Computed values

DFT (r2SCAN) gives RbTlBr3 (space group C2/m) a formation energy of -1.18 eV per atom.
r2SCAN+rVV10 gives YAuS2 (space group R-3m) a formation energy of -1.25 eV per atom.
r2SCAN+rVV10 gives Li3FeSe2I2 (space group P-4m2) a formation energy of -1.03 eV per atom.
DFT (r2SCAN) gives BaLaZnRuO6 (space group P1) a formation energy of -2.36 eV per atom.